At the r2SCAN, calibrated level, Fe2Mo3O12 (space group Pm, no. 6) (element: Fe) shows a ⁵⁷Fe Mössbauer isomer shift δ of 0.48 mm/s.